tetragonal perovskite BTO, (001) in-plane biaxial strain of +0.5% by PBEsol -> strain energy per atom 0.543 meV per atom, average in-plane normal stress (+ tensile, − compressive) 1.452 GPa
ZrWMo₄N₆ (P3m1), uniaxial strain ε = +1.2% along [1-100] by PET-MAD-S 1.6 (machine-learned potential) -> strain energy per atom 1.481 meV per atom, longitudinal stress in uniaxial tension (+) or compression (−) 3.812 GPa
Mo₆SbS₈ (R-3), (0001) in-plane biaxial strain of +4.5% by CHGNet 0.3.0 (machine-learned potential) -> strain energy per atom 7.226 meV per atom, average in-plane normal stress (+ tensile, − compressive) 1.182 GPa
YSc₂InN₄ (P2/m), (001) in-plane biaxial strain of +1.5% by PBEsol -> strain energy per atom 6.596 meV per atom, average in-plane normal stress (+ tensile, − compressive) 6.042 GPa
AlBAs2 (R3m), -1.5% uniaxial strain along [0001] by LDA -> strain energy per atom 2.758 meV per atom, longitudinal stress in uniaxial tension (+) or compression (−) -3.299 GPa
In₆GaSb₇ (R3m), (0001) in-plane biaxial strain of -1.6% by PET-OMAD-S (machine-learned potential) -> strain energy per atom 4.388 meV per atom, average in-plane normal stress (+ tensile, − compressive) -1.334 GPa
C₃Si (P3m1), +1.2% shear, axes [0001] and [1-100] by Tersoff (force field) -> strain energy per atom 0.797 meV per atom, τ 2.420 GPa
BaFe₂S₄ (P6₃22), under uniaxial strain of +2% in the [11-20] direction, other dimensions fixed by PET-OMat-S (machine-learned potential) -> strain energy per atom 1.160 meV per atom, longitudinal stress in uniaxial tension (+) or compression (−) 0.774 GPa
ZrTaCoSi₂ (I-4m2), (001) in-plane biaxial strain of -2% by PET-OMat-S (machine-learned potential) -> strain energy per atom 12.51 meV per atom, average in-plane normal stress (+ tensile, − compressive) -6.729 GPa
In₂Hf₂O₇ (C2/m), +0.75% shear, axes [010] and [100] by PBE -> strain energy per atom 0.093 meV per atom, τ 0.228 GPa
high quartz (silicon dioxide), uniaxial strain ε = -3% along [1-100] by PET-OMAD-S (machine-learned potential) -> strain energy per atom 4.427 meV per atom, longitudinal stress in uniaxial tension (+) or compression (−) -3.328 GPa
Ba₂ZrTiO₆ (P4mm), (001) in-plane biaxial strain of +1% by rigid-ion Morse (force field) (remark: doubtful) -> strain energy per atom 2.782 meV per atom, average in-plane normal stress (+ tensile, − compressive) 3.164 GPa
Ru₂GeSi (P4/mmm), (110) in-plane biaxial strain of +2% by MACE-MPA-0 (machine-learned potential) -> strain energy per atom 10.80 meV per atom, average in-plane normal stress (+ tensile, − compressive) 6.151 GPa
24R-silicon carbide, under uniaxial strain of +2.4% in the [1-100] direction, other dimensions fixed by PET-OMAD-S+D3(BJ) (machine-learned potential) -> strain energy per atom 8.628 meV per atom, longitudinal stress in uniaxial tension (+) or compression (−) 11.08 GPa
β1-NiZn, uniaxial strain ε = -1.5% along [100] by PET-OMat-S (machine-learned potential) -> strain energy per atom 1.046 meV per atom, longitudinal stress in uniaxial tension (+) or compression (−) -1.875 GPa
h-boron nitride (P6₃/mmc), (0001) in-plane biaxial strain of -3% by rev-vdW-DF2 -> strain energy per atom 58.97 meV per atom, average in-plane normal stress (+ tensile, − compressive) -37.51 GPa